Computed values

1. gaseous Pt(MeCp)(CH3)2(OH): ωB97X-D3(BJ) dipole moment 2.87 D
2. gaseous IrH2Cl(PF3)3: ωB97X-D3(BJ) dipole moment 3.34 D
3. gaseous Ti(N(CH3)2)CpCl2: ωB97X-D3(BJ) dipole moment 4.68 D
4. gaseous Co(SiHCl2)(acac), acac: acetylacetonate: ωB97X-D3(BJ) dipole moment 6.98 D
5. gaseous TiC17H34O6, the monomer of Ti2(C8H13O3)2(OiPr)6 (C8H13O3 has SMILES CC([O-])=CC(=O)OC(C)(C)C), from the P-1 crystal, 2 f.u. per primitive cell, hypothetical, assumed isostructural with the Zr analogue: rev-vdW-DF2 dipole moment 1.07 D
6. gaseous RuH(OH)Cl4: ωB97X-V (remark: a structure keeps a stray imaginary mode; spin-contaminated; a species has a lower, rearranged form) dipole moment 1.95 D
7. gaseous SiF3NHC(CH3)3: ωB97X-D3(BJ) dipole moment 3.30 D
8. gaseous Zr(SiMe3)(OMe)3, name: trimethoxo(trimethylsilyl)zirconium: ωB97M-V without VV10//ωB97X-D3(BJ) dipole moment 2.78 D
9. gaseous RuOBrF3: ωB97X-D3(BJ) dipole moment 2.28 D
10. gaseous Ta(CH3S)(CH3)3Cl: ωB97X-D3(BJ) dipole moment 2.49 D
11. gaseous SbH2(NEt2), name: (diethylamido)dihydridoantimony: ωB97M-V without VV10//ωB97X-D3(BJ) dipole moment 0.71 D
12. gaseous RhH(MeCp)(SiH3): ωB97X-D3(BJ) (remark: a species has a lower isomer) dipole moment 3.45 D
13. gaseous Ta(GeH2Cl)(CH3)3Cl: ωB97X-D3(BJ) dipole moment 2.59 D
14. gaseous MnHCp: ωB97X-D3(BJ) dipole moment 1.48 D
15. gaseous IrH(C2H4)(acac)I, acac: acetylacetonate: ωB97X-D3(BJ) dipole moment 6.45 D
16. gaseous IrCl(PF3)4: ωB97X-D3(BJ) dipole moment 3.21 D
17. gaseous VO(OOH)Cl2: ωB97X-D3(BJ) dipole moment 2.34 D
18. gaseous Mo(C6H8N)3 (C6H8N has SMILES Cc1ccc(C)[n-]1), from the P21/c crystal, 8 f.u. per primitive cell: rev-vdW-DF2 dipole moment 5.15 D, average molybdenum–nitrogen bond length 2.216 Å, average molybdenum–carbon bond length 2.304 Å